Computed values

1. Au4In3Sb (space group Cm, #8): TM (remark: doubtful: it includes the strain energy of another functional's geometry) mixing energy relative to AuSb and AuIn in the P21/m structure 23.92 meV per atom
2. MnP-type PtGe (space group Pnma), (110) surface, 9.4 Å film: DFT (PBEsol) mean density of states in a window of roughly ±0.2 eV centred on E_F 0.428 states/eV per atom